crystal, symmetry, system, method, ionization energy [eV]
bismuth orthophosphate (BiPO4), C2/c, (010) surface plane, DFT-r2SCAN, 6.37